Simulation summary

| crystal | symmetry | case | method | energy above rivals once emptied of Na [meV per atom] |
|---|---|---|---|---|
| NaCaV2Se4 | P2/m | element: Na | r2SCAN+rVV10 | 76 |
| Na₂Mn₂As₂O₇(AsO₄) | P1, #1 | element: Na | r2SCAN+U | 50 |
| α-sodium manganese(III) oxide | C2/m, #12 | - | r2SCAN+U | 52 |
| Na₂CuPO₄ | Pc, #7 | element: Na | r²SCAN | 189 |
| maricite sodium manganese orthophosphate | - | element: Na | r²SCAN | 14 |
| Na2Mn(SO4)F2 | C2/c | element: Na | r²SCAN | 86 |
| NaMnBO₃ | C2/c, #15 | - | r2SCAN+U | 95 |